First-principles data

Crystal; Case; Theory; Remark; Magnitude of the negative IR difference peak per cell, as the intensity of one line of equal height [km/mol]
hydroxylated m-HfO2(-111) surface (OH coverage: 2.3 nm⁻² terminal, 2.3 nm⁻² bridging); loss peak (mostly the O-H stretch of hydrogen-bonded OH bonded to two Hf) in the infrared difference spectrum (after less before, reacting groups only, field normal to the surface, 20 cm-1 line width) of the step O-H* + HfCl4 → O-HfCl3* + HCl, 1.3 nm² supercell; r²SCAN+rVV10; "not checked against measurements; the product may have lower forms"; 75
amorphous SiO2 with a surface OH density of 4.1 nm⁻²; loss peak (mostly the Si-H stretch of SiH bonded to two Cl and O) in the infrared difference spectrum (after less before, reacting groups only, field normal to the surface, 20 cm-1 line width) of the step O-SiHCl2* + H2O → O-SiHCl(OH)* + HCl (earlier: SiHCl3 binds at O-H and loses Cl as HCl), 1.5 nm² supercell; r²SCAN+rVV10; "not checked against measurements; one small patch, and a learned potential made the glass; the product may have lower forms"; 2.6